DFT results

| formula | symmetry | system | method | p-type PF_max [μW/(cm K²)] |
|---|---|---|---|---|
| AgPt2Sn3TmZr2 | P3m1, no. 156 | carriers: holes | a model fitted to full electron-phonon transport (PBEsol, on bands fitted to HSE06's) | 22 |
| AlIn3Li4Si4 | P-43m, no. 215 | carriers: holes | a model fitted to full electron-phonon transport (PBEsol, on bands fitted to HSE06's, with spin-orbit coupling) | 67 |